## α-quartz SiO<sub>2</sub>, C atom occupying a Si lattice site adjacent to a Ge atom occupying a Si lattice site, charge +1, spin 1/2, about C1 symmetry, nucleus: Si with 4 O at 1.61 to 1.62 Å, 3.49 Å from the atom with the most spin
r2SCAN on HSE06 geometries results
Voronoi atomic spin population ρ: 0.000 electrons

## monoclinic HfO2 (P21/c), interstitial Fe, charge 0, spin 1, about C1 symmetry, nucleus: Fe with 3 O at 1.96 to 2.04 Å and 4 Hf at 2.55 to 2.75 Å, part of the defect and with the most spin
DD-PBE0 on HSE06 geometries results
Voronoi atomic spin population ρ: 2.534 electrons